Calculated properties

When a metal with a share of the trapped electrons at an O vacancy holding one H (charge -1; with two electrons trapped on metals) in amorphous In-Ga-Zn oxide (In:Ga:Zn = 1:3:2) is calculated with HSE06 ΔSCF on r2SCAN geometries (remark: not checked against measurements; a learned potential made the glass; some sites may ionize in a larger cell; some sites include a lasting rearrangement of the glass; most sites are probably less stable than at charge +1), the site-to-site variation (1σ) in the In 3d core-level shift across the 10 sites where the atom in question is In is 0.32 eV.
When the nearest metal to an H on metal at interstitial H (charge -1) in amorphous In2O3 is calculated with r2SCAN ΔSCF (remark: not checked against measurements; a learned potential made the glass; some sites include a lasting rearrangement of the glass; most sites probably have a lower form), the site-to-site variation (1σ) in the In 3d core-level shift across the 16 sites where the atom in question is In is 0.19 eV.
We ran r2SCAN ΔSCF on a metal with a share of the trapped electrons at interstitial H (charge -1; with two electrons trapped on metals) in In-Ga-O in the amorphous phase (In:Ga at. ratio 2:1) (remark: not checked against measurements; a learned potential made the glass; some sites may ionize in a larger cell; some sites aren't minima in HSE06; some sites include a lasting rearrangement of the glass; most sites are probably less stable than at charge +1) and found that its site-to-site variation (1σ) in the In 3d core-level shift across the 11 sites where the atom in question is In is 0.28 eV.
We ran r2SCAN ΔSCF on a metal with a share of the trapped electrons at interstitial H (charge -1; with two electrons trapped on metals) in amorphous In-Ga-Zn oxide (In:Ga:Zn = 10:1:1) (remark: not checked against measurements; a learned potential made the glass; most sites may ionize in a larger cell; some sites aren't minima in HSE06; most sites include a lasting rearrangement of the glass; most sites are probably less stable than at charge +1) and found that its site-to-site variation (1σ) in the In 3d core-level shift across the 23 sites where the atom in question is In is 0.22 eV.